Simulation summary

formula; system; method; remark; result
Si(001)/SiO₂/HfO₂ stack; "Si atom (bonded to 3 O at 1.66 to 1.67 Å and 1 Hf at 3.08 Å; 1.4 Å from the defect's centre; 2.6 Å into the amorphous SiO2 from the Si/SiO2 interface at the channel's lower face) at an O vacancy (charge 0; 2.6 Å into the amorphous SiO2 from the SiO2/HfO2 interface nearest the channel's lower face) in a stack"; PBEsol ΔSCF on HSE06 geometries; "atoms' shifts narrowly missed their lab check; one small model of the interface; the frozen core made Si's shifts 12% too large in test molecules; includes this model's interface dipole"; "core-level Si 2p binding-energy shift (relative to the mean line inside the Si without the defect) 1.27 eV; initial-state part of the Si 2p shift (relative to the mean line inside the Si without the defect) 0.10 eV; final-state (screening) part of the Si 2p shift (relative to the mean line inside the Si without the defect) 1.17 eV"
SiO₂/Si(001) (biaxial strain: 1.5%, compressive); "Si atom (bonded to 1 H at 1.52 Å and 4 O at 1.70 to 1.72 Å; bonded to the added H; 5.4 Å into the amorphous SiO2 from the interface) at interstitial H (charge -1; 5.1 Å into the amorphous SiO2 from the interface) in a stack"; HSE06 ΔSCF; "atoms' shifts narrowly missed their lab check; one small model of the interface; the frozen core made Si's shifts 12% too large in test molecules; includes this model's interface dipole"; core-level Si 2p binding-energy shift (relative to the mean line inside the Si without the defect) 2.10 eV
amorphous SiO₂ on an amorphous InGaZnO₄ substrate (structural model 2); "Si atom (bonded to 4 O at 1.62 to 1.65 Å; 2.8 Å from the defect's centre; 1.1 Å into the amorphous SiO2 from the interface) at an O vacancy with added H (charge +1; 1.0 Å into the amorphous InGaZnO4 from the interface) in a stack"; r2SCAN ΔSCF on HSE06 geometries; "atoms' shifts narrowly missed their lab check; one small model of the interface; includes a wider rearrangement of the stack; the frozen core made Si's shifts 12% too large in test molecules"; core-level Si 2p binding-energy shift (relative to the same atom without the defect) 0.83 eV
nitrided SiO2 on 4H-SiC(11-20); "Si atom (bonded to 4 O at 1.60 to 1.64 Å; 5.2 Å from the defect's centre; 3.5 Å into the amorphous SiO2 from the interface) at interstitial H (charge +1; at the interface) in a stack"; HSE06 ΔSCF; "atoms' shifts narrowly missed their lab check; one small model of the interface; the frozen core made Si's shifts 12% too large in test molecules; includes this model's interface dipole"; core-level Si 2p binding-energy shift (relative to the mean line inside the 4H-SiC without the defect) 3.25 eV
SiO2 on Si3N4; "Si atom (bonded to 2 O at 1.61 to 1.64 Å, 1 N at 1.70 Å and 1 Si at 2.42 Å; 1.3 Å from the defect's centre; 0.1 Å into the amorphous Si3N4 from the interface) at an O vacancy (charge -1; spin moment 1 μB; 0.3 Å into the amorphous Si3N4 from the interface) in a stack"; PBEsol ΔSCF on HSE06 geometries; "atoms' shifts narrowly missed their lab check; one small model of the interface; the mean of any spin-split line; the carrier is trapped on other atoms nearby; the frozen core made Si's shifts 12% too large in test molecules"; core-level Si 2p binding-energy shift (relative to the same atom without the defect) -1.39 eV
HfO₂/SiO₂ on Si₀.₇₅Ge₀.₂₅(001) pseudomorphically strained to Si; "Si atom (bonded to 1 O at 1.63 Å, 1 S at 1.99 Å and 2 Ge at 2.45 to 2.46 Å; bonded to the added S; 0.1 Å into the Si0.75Ge0.25 from the Si0.75Ge0.25/SiO2 interface at the channel's lower face) at a Si dangling bond (backed by two Ge and one O) with added S (charge 0; spin moment 1 μB; 0.8 Å into the amorphous SiO2 from the Si0.75Ge0.25/SiO2 interface at the channel's lower face) in a stack"; PBEsol ΔSCF on HSE06 geometries; "atoms' shifts narrowly missed their lab check; one small model of the interface; the alloy is an ordered stand-in; the mean of any spin-split line; includes a move of the unpaired electrons, which photoemission may not show; the frozen core made Si's shifts 12% too large in test molecules"; core-level Si 2p binding-energy shift (relative to the mean line inside the Si0.75Ge0.25 without the defect) 0.42 eV
monoclinic HfO₂(001) slab supported on non-crystalline SiO₂; "Si atom (bonded to 1 H at 1.46 Å and 3 O at 1.60 to 1.66 Å; bonded to the added H; 1.4 Å into the amorphous SiO2 from the interface) at interstitial H (charge -1; 1.5 Å into the amorphous SiO2 from the interface) in a stack"; HSE06 ΔSCF; "atoms' shifts narrowly missed their lab check; one small model of the interface; atoms move off their sites; the frozen core made Si's shifts 12% too large in test molecules"; core-level Si 2p binding-energy shift (relative to the same atom without the defect) -0.98 eV